Calculated properties

DFT (r2SCAN) run on NiSi (space group Pnma), interstitial Br (Br_i), Br takes a site of Si and pushes that atom out, under 1 bar each of HBr and H2, if no compound forms (remark: not checked against measurements; the small cell strains the interstitial, raising its energy) finished: log10 of the equilibrium concentration of dissolved Br in atoms per host atom at 100 °C = -87.0, log10 of the equilibrium concentration of dissolved Br in atoms per host atom at 400 °C = -50.6, log10 of the equilibrium concentration of dissolved Br in atoms per host atom at 800 °C = -33.6
DFT (r2SCAN) run on Al3Ru2 (space group I4/mmm), interstitial Br (Br_i), under 1 bar each of HBr and H2, if no compound forms (remark: not checked against measurements; the small cell strains the interstitial, raising its energy) finished: log10 of the equilibrium concentration of dissolved Br in atoms per host atom at 100 °C = -98.5, log10 of the equilibrium concentration of dissolved Br in atoms per host atom at 400 °C = -57.3, log10 of the equilibrium concentration of dissolved Br in atoms per host atom at 800 °C = -38.1
r2SCAN+rVV10 on rescaled r2SCAN geometries run on Ta (space group Im-3m), interstitial Br, under 1 bar each of HBr and H2, if no compound forms (remark: not checked against measurements) finished: log10 of the equilibrium concentration of dissolved Br in atoms per host atom at 100 °C = -61.2, log10 of the equilibrium concentration of dissolved Br in atoms per host atom at 400 °C = -36.2, log10 of the equilibrium concentration of dissolved Br in atoms per host atom at 800 °C = -24.6
r2SCAN+rVV10 on rescaled r2SCAN geometries run on SiTi (space group Pnma), interstitial Br (Br_i), Br takes a site of Si and pushes that atom out, under 1 bar each of HBr and H2, if no compound forms (remark: not checked against measurements; the lowest interstitial has a host atom off its site, which may take a high barrier to reach; in the undisturbed crystal it would dissolve less, bind to vacancies more strongly and perhaps move faster; the small cell strains the interstitial, raising its energy) finished: log10 of the equilibrium concentration of dissolved Br in atoms per host atom at 100 °C = -99.3, log10 of the equilibrium concentration of dissolved Br in atoms per host atom at 400 °C = -57.4, log10 of the equilibrium concentration of dissolved Br in atoms per host atom at 800 °C = -37.8
RPBE on rescaled r2SCAN geometries run on HfN (space group Fm-3m), interstitial Br (Br_i), Br takes a site of N and pushes that atom out, under 1 bar of Br2, if no compound forms (remark: not checked against measurements; the small cell strains the interstitial, raising its energy) finished: log10 of the equilibrium concentration of dissolved Br in atoms per host atom at 100 °C = -139.2, log10 of the equilibrium concentration of dissolved Br in atoms per host atom at 400 °C = -79.3, log10 of the equilibrium concentration of dissolved Br in atoms per host atom at 800 °C = -51.4
r2SCAN+rVV10 on rescaled r2SCAN geometries run on AlTi (space group P4/mmm), interstitial Br (Br_i), under 1 bar each of HBr and H2, if no compound forms (remark: not checked against measurements; run without spin, though r2SCAN would give the crystal moments) finished: log10 of the equilibrium concentration of dissolved Br in atoms per host atom at 100 °C = -64.0, log10 of the equilibrium concentration of dissolved Br in atoms per host atom at 400 °C = -38.0, log10 of the equilibrium concentration of dissolved Br in atoms per host atom at 800 °C = -25.8